First-principles data

Q: What does PBE0-D3(BJ)/SMD//B3LYP-D4 with 12 explicit outer waters give for the acid dissociation equilibrium [Ru(C₃H₄N₂)₂(H₂O)₄]³⁺ ⇌ [Ru(C₃H₄N₂)₂(OH)(H₂O)₃]²⁺ + H⁺ in water (ligand, in any protonation state: pyrazole) (remark: the same calculation in ωB97M-V/SMD missed its lab check; the method's mean absolute error on like measurements is 2.2 log units)?
A: The acidity constant pK_a at 25 °C is -0.5.

Task: estimate the HSE06 on r²SCAN geometries result for an O atom (bonded to 3 Ga; 3.41 Å from the defect) at interstitial H (charge +1; as a hydroxyl; nearest metals Ga at 2.3 Å, Ga at 2.4 Å, Ga at 2.4 Å, Ga at 2.5 Å and Ga at 2.9 Å) in Ga₂O₃ with an amorphous structure (remark: such values missed their lab check; a learned potential made the glass).
Answer: ¹⁷O NMR quadrupolar coupling parameter C_Q 6.15 MHz

Task: estimate the DD-PBE0 on HSE06 geometries result for C on N's site next to N on O's site in Si2N2O (space group Cmc21) (charge +1, spin 1/2, about C1 symmetry, nucleus: Si with 4 N at 1.69 to 1.87 Å, 1.87 Å from the atom with the most spin).
Answer: site spin magnetisation (Voronoi-cell integration) 0.004 electrons

Task: estimate the HSE06 result for Cl on O's site next to Ga on Zr's site in monoclinic ZrO2 (space group P21/c) (in its lowest form at each charge) (remark: not checked against measurements).
Answer: shift of the defect formation energy on -1.5% hydrostatic volume change, q = -2, Fermi level pinned at the valence band maximum 151 meV, shift of the defect formation energy on +1.5% hydrostatic volume change, q = -2, Fermi level pinned at the valence band maximum -129 meV, E_form(ε_biax = -2%) − E_form(ε_biax = 0), (001) plane, q = -2, E_F = E_V 422 meV, E_form(ε_biax = +2%) − E_form(ε_biax = 0), (001) plane, q = -2, E_F = E_V -417 meV, formation energy relative to the unstrained crystal at -1% strain under [100] uniaxial stress, charge -2, Fermi energy at the valence band edge 42 meV and formation energy relative to the unstrained crystal at +1% strain under [100] uniaxial stress, charge -2, Fermi energy at the valence band edge -54 meV

Q: What does HSE06 give for the nitrogen–tin complex (Nᵢ–Sn(Ga)) in wurtzite gallium nitride (space group P6₃mc, no. 186) (most stable geometry for each charge state) (remark: not checked against measurements)?
A: The lowest principal elastic dipole moment at charge 0 (positive sign: defect expands the lattice) is 13.4 eV, the second-largest principal component of the elastic dipole tensor for charge state 0 (positive if the defect expands the lattice) is 22.3 eV and the largest eigenvalue of the defect force-dipole tensor at charge 0 (positive when the defect expands the lattice) is 23.5 eV.

Q: What does PBEsol on HSE06 geometries give for a substitutional tantalum impurity at the aluminum site in α-alumina (space group R3̄c, no. 167) (charge 0, spin 1, about C3 symmetry, nucleus: Al with 6 O at 1.84 to 1.98 Å, 3.57 Å from the atom with the most spin, mean of 3 alike)?
A: The site spin magnetisation (Voronoi-cell integration) is 0.005 electrons.

Q: What does r²SCAN+rVV10 on r²SCAN geometries give for interstitial Ni in amorphous Al₂SiO₅ (charge state 0, ground-state site in each structural model, averaged over models) (remark: not checked against measurements; a learned potential made the glass)?
A: The solution energy relative to bulk Ni is 2.30 eV and the solution energy relative to an isolated Ni atom is -2.55 eV.

Q: What does r²SCAN on r²SCAN+rVV10 geometries give for an N atom (in C8H20N2Si; bonded to 2 C and Si) of reacted SiH2(NEt2)2 (split into C8H20N2Si (on Ir) and 2 × H (on Ir)) on bare Ir(111) (coverage 0.63 per nm²) (remark: other products may be lower)?
A: The N Bader charge (ground state) is -1.54 e, the Q_Bader of N (final state, incl. core-hole charge) is -1.34 e and the increase in the adsorbate's Bader electron population with the core hole (an overestimate of the charge transfer) is 0.67.

Q: What does optB88-vdW//rev-vdW-DF2 give for CH3CHI adsorbed on Ru(0001) precovered with 1.3 hfac per nm² (1.59 nm² cell, hfac: hexafluoroacetylacetonate) (remark: the same calculation in rev-vdW-DF2 missed its lab check on clean surfaces)?
A: The formation energy referenced to gas-phase CH₄, HI and H₂ is -0.11 eV.

Q: What does r²SCAN+rVV10 give for the band of the Si-O stretch of OH bonded to Ru and Si (mixed with the Si-O stretch of OH bonded to Si; one mode per cell) at the reacting site before the step O-H* + O-Ru(C5H5)* → (O)2Ru* + CpH (earlier: RuCp2 binds at O-H and loses Cp as CpH) on amorphous SiO₂ with a surface OH density of 4.1 nm⁻² (in-plane cell area of 1.5 nm²) (remark: such values missed their lab check in r2SCAN+rVV10; one small patch, and a learned potential made the glass)?
A: The harmonic vibrational wavenumber ν̃ is 913 cm⁻¹.

Q: What does PBE0-D3(BJ) on r²SCAN+rVV10 geometries give for one H2 molecule in amorphous-phase CaMgSi₂O₆ (site of lowest insertion energy in one supercell, nearest atom of the unperturbed glass 2.62 Å from its center, tightest contact H–O 2.38 Å) (remark: not checked against measurements; a learned potential made the glass)?
A: The insertion energy (from the gas phase, negative when bound) is -0.11 eV.

Q: What does r²SCAN+rVV10 give for the etch step (*Si)2(*SiF)GeF + HF(g) → (*Si)2GeF2 + *SiHF (HF breaking the Ge-Si dimer bond) on Si0.5Ge0.5(100)-(2×1), with one F on each dimer atom (at a site where one Ge atom starts bonded to F at 1.74, Si at 2.40, Si at 2.41, Si at 2.46 Å, 1.22 nm² cell) (remark: not checked against measurements; one random arrangement of the alloy)?
A: The reactant adsorption energy before reaction (negative means binding) is -0.58 eV.

Task: estimate the r2SCAN result for an In atom (bonded to 5 O; 2.98 Å from the defect) at interstitial H (charge +1; as a hydroxyl; nearest metals Zn at 2.4 Å, Zn at 2.4 Å, In at 2.6 Å, Ga at 2.7 Å and In at 2.9 Å) in In-Ga-Zn oxide (amorphous, 5:1:6 metal atomic ratio) (remark: such values missed their lab check, which had only other elements; a learned potential made the glass).
Answer: C_Q (e²qQ/h) of ¹¹⁵In 199 MHz and quadrupolar asymmetry parameter η_Q 0.32

Q: What does LAK ΔSCF on r²SCAN geometries give for a Zn atom (neighbours O at 1.81, 1.88 and 1.98 Å; nearest metal In at 2.94 Å; 2.48 Å from the defect) at an O vacancy (charge +2; the missing O was bonded to 2 In and 1 Zn; nearest metals In at 2.4 Å, Zn at 2.5 Å, In at 2.6 Å, In at 3.3 Å and In at 3.6 Å) in In-Ga-Zn oxide (amorphous, 10:1:1 metal atomic ratio) (remark: not checked against measurements; a learned potential made the glass; the structure isn't a minimum in HSE06; includes a lasting rearrangement of the glass; without the cell's charged background, about 0.2 eV higher per unit of positive charge)?
A: The Zn 2p BE shift vs. mean Zn BE of the defect-free film is 0.56 eV.

Task: estimate the HSE06 ΔSCF on r²SCAN+rVV10 geometries result for an S atom (in F3S; bonded to 3 F, and to O of the surface) of reacted SF4 (split into F3S (on O) and F (on Hf)) on hydroxylated monoclinic HfO2(-111), with 2.3 terminal OH and 2.3 bridging OH per nm² (coverage 0.76 per nm²) (remark: its lab check passed, but had no case like this; other products may be lower; less sure, as electrons probably drifted into a level that the hole pulls down).
Answer: S 2p3/2 BE (vs. E_vac of the adsorbate-free surface, one-point calibration to experiment) 174.72 eV

Q: What does LAK on r²SCAN geometries give for a Zn atom (bonded to 3 O; 3.53 Å from the defect) at an O vacancy holding two H (charge 0; as two H on metals; the missing O was bonded to 4 Zn; nearest metals Zn at 2.0 Å, Zn at 2.1 Å, Zn at 2.4 Å, Zn at 2.8 Å and Zn at 2.9 Å) in amorphous Ga-Zn-O with Ga:Zn = 1:5 (remark: such values missed their lab check; a learned potential made the glass; includes a lasting rearrangement of the glass)?
A: The electric quadrupole interaction constant C_Q(⁶⁷Zn) is 52.3 MHz.

Q: What does HSE06+D3(BJ) give for F replacing a dangling-bond O with a single Al back bond near the interface between amorphous Al₂O₃ and monolayer WSe₂ (1.2 angstroms inside the Al₂O₃ (amorphous) from interface 2) (remark: one site in one model)?
A: The total spin magnetization in charge state 0 is 0.00 Bohr magnetons, the F–Al bond length, the shortest bond of the F atom, in charge state 0 is 1.756 Å and the intrinsic atomic orbital (IAO) partial charge of F in charge state 0 is -0.59 e.

Task: estimate the RPBE//rev-vdW-DF2 result for the reaction Rh(cod)(Cp)* + O* → Rh(Cp)* + cyclo[CH(O)CH2CH2CHCHCH2CH2CH]* on Rh(211) precovered with 7.9 O per nm² (1.78 nm² cell, cod: 1,5-cyclooctadiene) (remark: the surface itself rearranges; the layer rearranges into a higher form than its reference, and a lower one may exist; an adsorbate's ring lies on the surface, and has nearly left its metal; the barrier may be too high, as the path starts above the reactants' lowest state; the barrier may be too low, as DFT didn't follow the whole path; DFT didn't follow the whole path; the top lies below the separated reactants or products).
Answer: transition-state energy relative to the separately adsorbed reactants -0.05 eV

Task: estimate the HSE06 result for an O vacancy with 2 N in place of 2 O beside it near the interface of amorphous SiO2 on β-Ga2O3(-201) (1.0 Å deep, β-Ga₂O₃ side of interface 1) (remark: one site in one model; this method missed its lab check).
Answer: A_iso(14N) of the atom with the highest spin population, q = +1 26.7 MHz

Q: What does r2SCAN give for interstitial O at the Σ5 (210)[001] symmetric tilt grain boundary in diamond-cubic Si (charge 0, one solute atom per 0.99 nm²) (remark: not checked against measurements)?
A: The segregation energy from interstitial solution in bulk silicon to the energetically most favourable site (negative if bound) is -0.82 eV.

Task: estimate the r2SCAN result for an O atom (bonded to 3 In and 1 Zn; 3.61 Å from the defect) at an O vacancy (charge +2; the missing O was bonded to 2 In, 1 Ga and 1 Zn; nearest metals Zn at 2.3 Å, In at 2.5 Å, In at 2.7 Å, Ga at 2.9 Å and In at 3.1 Å) in In-Ga-Zn oxide (amorphous, 3:1:1 metal atomic ratio) (remark: such values missed their lab check; a learned potential made the glass).
Answer: ¹⁷O NMR quadrupolar coupling parameter C_Q 2.21 MHz and quadrupolar asymmetry parameter η_Q 0.81

Task: estimate the PBEsol on rescaled r²SCAN geometries result for F trapped at a vacancy of N in NbN (space group P-6m2) (F next to 6 Nb and 8 N, including the vacancy's formation, F taken from HF with release of H2, removed N referred to the pure element) (remark: not checked against measurements).
Answer: solution energy E_sol excluding zero-point energy 4.59 eV and heat of solution with the ZPE correction calculated in r2SCAN 4.54 eV

Task: estimate the HSE06 (relaxed in HSE06) + transition-state theory with r²SCAN prefactors result for interstitial H in a-InGaZnO₄ at a reduced density of 4.75 g/cm³ (168-atom supercell, sample 6) (remark: a learned potential made the glass; the activation energy is too high, to judge by measurements).
Answer: common logarithm of the defect's effective diffusion coefficient in cm² s⁻¹, 100 °C, E_F = E_C, trapping at charge -1 included -20.2, common logarithm of the defect's effective diffusion coefficient in cm² s⁻¹, 200 °C, E_F = E_C, trapping at charge -1 included -16.3 and common logarithm of the defect's effective diffusion coefficient in cm² s⁻¹, 300 °C, E_F = E_C, trapping at charge -1 included -13.8

Task: estimate the rev-vdW-DF2 result for an ordered monolayer of the aminosilane C10H12F5NSi (O-H* + R-SiMe2(NMe2) → O-SiMe2R* + HNMe2, R = pentafluorophenyl) on (0001) surface of β-Si₃N₄ with OH and NH coverages of 6.0 and 6.0 nm⁻² (2 molecules/nm², 1 per cell) (remark: this kind of calculation missed its lab check).
Answer: film thickness from the topmost atom of the uncoated substrate to the topmost atom of the monolayer, ignoring hydrogen 4.9 Å